Computed values

Formula	Theory	Remark	Ordinary R<sub>H</sub> at 295 K (low-field limit, negative if electron-like) [×10⁻¹⁰ m³/C]	Phonon-limited μ<sub>H</sub>(295 K) [cm²/(V s)]
B2 CaCd	r2SCAN + Boltzmann transport with electron-phonon scattering	this method missed its lab check on Hall coefficients for a constant mean free path	0.295	2.8